DFT results

When atomic Si adsorbed on Rh(100) is calculated with rev-vdW-DF2, the shortest bond from adsorbate Si to surface Rh is 2.34 Å.